evGW0@r²SCAN gives ordered Hg₀.₅Zn₀.₅S₀.₅Se₀.₅ (space group #25) a calculated band gap of 0.95 eV.

HSE predicts that Be1 Cd1 O2 (space group #122) has a calculated band gap of 2.89 eV.